Computed values

r²SCAN ΔSCF on HSE06+D3(BJ) geometries gives a Mo atom (bonded to 5 S at 2.35 to 2.39 Å; 2.4 Å from the defect's centre; 3.0 Å into the monolayer MoS2 from the other interface) at an S vacancy (charge -1; spin moment 1 μB; 1.5 Å into the monolayer MoS2 from the interface) in a stack of 1L MoS2 covered by amorphous SiO2 (remark: atoms' shifts narrowly missed their lab check; one small model of the interface; the mean of any spin-split line; includes a wider rearrangement of the stack; atoms move off their sites) a Mo 3d CLS vs. the same atom with the defect absent of -0.78 eV.